Na₃PoF (space group #221), Va_Na×, 40-atom cell / HSE06 / theoretical width of the largest electronic gap close to E_F: 2.172 eV / theoretical energy of the lowest unoccupied state relative to the highest occupied state: 0.000 eV
anti-ThCr2Si2-type La₂BiO₂, Va_Bi×, 25-atom cell, from the pure elements / SCAN+rVV10 (remark: doubtful: it includes the strain energy of another functional's geometry) / E_f: 1.61 eV
MgBi2Te4, Zr substituting for Bi in a sheet, 1 in 8 / r2SCAN / substitutional energy: -1.29 eV
MgYCu2 (space group Fm-3m), (110) surface, 9.3 Å film / PBEsol / surface formation energy: 1.18 J/m^2